Simulation summary

| compound | space group | case | functional | remark | result |
|---|---|---|---|---|---|
| platinum monosulfide | P42/mmc | -1.5% [001] uniaxial strain | DFT-LDA | - | energy relative to the unstrained cell 2.410 meV/atom; uniaxial stress, positive in tension -2.912 GPa |
| cubic cadmium(II) fluoride | - | +0.8% equibiaxial strain in (001) | r2SCAN meta-GGA | - | energy relative to the unstrained cell 0.787 meV/atom; mean in-plane stress, positive in tension 1.613 GPa |
| zinc(II) oxide | - | -1.5% equibiaxial strain in (0001) | RPBE | - | energy relative to the unstrained cell 3.244 meV/atom; mean in-plane stress, positive in tension -2.984 GPa |
| sphalerite-type cadmium selenide | - | -1.6% equibiaxial strain in (001) | MACE-MPA-0 (machine-learned potential) | - | energy relative to the unstrained cell 1.633 meV/atom; mean in-plane stress, positive in tension -0.547 GPa |
| indium monotelluride | Fm-3m | -1% equibiaxial strain in (111) | CHGNet 0.3.0 (machine-learned potential) | - | energy relative to the unstrained cell 0.017 meV/atom; mean in-plane stress, positive in tension -0.013 GPa |
| strontium nitride hydride | R-3m | -1.2% [11-20] uniaxial strain | vdW-DF-cx | - | energy relative to the unstrained cell 0.888 meV/atom; uniaxial stress, positive in tension -1.223 GPa |
| beta-silicon carbide | - | +1.5% [111] uniaxial strain | vdW-DF-cx | - | energy relative to the unstrained cell 3.862 meV/atom; uniaxial stress, positive in tension 7.664 GPa |
| zinc-blende cadmium sulphide | F-43m | +2.4% [111] uniaxial strain | DFT (PBEsol) | - | energy relative to the unstrained cell 2.851 meV/atom; uniaxial stress, positive in tension 1.717 GPa |
| 2H-tin(IV) sulfide | P-3m1 | -0.5% equibiaxial strain in (0001) | PET-MAD-S 1.6+D3(BJ) (machine-learned potential) | - | energy relative to the unstrained cell 0.599 meV/atom; mean in-plane stress, positive in tension -0.849 GPa |
| CuAl2-type AgIn2 | - | +1% equibiaxial strain in (001) | PET-MAD-S 1.6 (machine-learned potential) | - | energy relative to the unstrained cell 1.005 meV/atom; mean in-plane stress, positive in tension 0.723 GPa |
| monteponite (cadmium(II) oxide) | - | +0.8% [111] uniaxial strain | r2SCAN meta-GGA | - | energy relative to the unstrained cell 0.371 meV/atom; uniaxial stress, positive in tension 1.143 GPa |
| rock-salt zirconium mononitride | - | strained +0.75% in shear between [110] and [001] | PET-MAD-S 1.6 (machine-learned potential) | - | energy relative to the unstrained cell 0.203 meV/atom; shear stress 0.726 GPa |
| gallium(III) nitride | - | +1.6% (11-20) biaxial strain, out-of-plane dimension fixed | GFN1-xTB (tight binding) | - | energy relative to the unstrained cell 4.717 meV/atom; mean in-plane stress, positive in tension 3.499 GPa |
| hexagonal zinc sulphide | - | +2.25% equibiaxial strain in (0001) | Stillinger-Weber (force field) | - | energy relative to the unstrained cell 5.701 meV/atom; mean in-plane stress, positive in tension 2.132 GPa |
| Al2AsSb | P-4m2 | +2.4% uniaxial strain along [001] | DFT (PBEsol) | - | energy relative to the unstrained cell 2.878 meV/atom; uniaxial stress, positive in tension 1.541 GPa |
| alpha-germanium monotelluride | R3m | +1.5% equibiaxial strain in (0001) | rSCAN | - | energy relative to the unstrained cell 3.390 meV/atom; mean in-plane stress, positive in tension 1.342 GPa |
| rock-salt SrS | Fm-3m | +4.5% biaxial strain in the (111) plane, other dimensions held | r2SCAN meta-GGA | - | energy relative to the unstrained cell 38.61 meV/atom; mean in-plane stress, positive in tension 4.579 GPa |
| matlockite-type CaFCl | - | +3% (001) biaxial strain, out-of-plane dimension fixed | PET-OMat-S (machine-learned potential) | - | energy relative to the unstrained cell 11.64 meV/atom; mean in-plane stress, positive in tension 3.325 GPa |
| rock-salt CaTe | Fm-3m | -1% biaxial strain in the (111) plane | PET-OMAD-S (machine-learned potential) | - | energy relative to the unstrained cell 1.435 meV/atom; mean in-plane stress, positive in tension -0.725 GPa |
| indium(III) phosphide | - | -1.5% (001) biaxial strain, out-of-plane dimension fixed | PET-MAD-S 1.6 (machine-learned potential) | - | energy relative to the unstrained cell 5.275 meV/atom; mean in-plane stress, positive in tension -2.254 GPa |
| α-Ti | P63/mmc | +0.8% biaxial strain in the (0001) plane | GFN1-xTB (tight binding) | - | energy relative to the unstrained cell 2.069 meV/atom; mean in-plane stress, positive in tension 2.077 GPa |
| Li3Sb | Fm-3m | +1% uniaxial strain along [111], other dimensions held | DFT-LDA | - | energy relative to the unstrained cell 0.461 meV/atom; uniaxial stress, positive in tension 1.055 GPa |
| PbTiO3 | P4mm | +0.75% biaxial strain in the (001) plane | DFT (PBE) | doubtful: it relaxed to a cell whose proportions differ from the given one's by over 8% | energy relative to the unstrained cell 0.784 meV/atom; mean in-plane stress, positive in tension 1.198 GPa |
| ordered In0.5Al0.5Sb | P-4m2 | -1.5% equibiaxial strain in (001) | DFT (PBEsol) | - | energy relative to the unstrained cell 3.186 meV/atom; mean in-plane stress, positive in tension -1.085 GPa |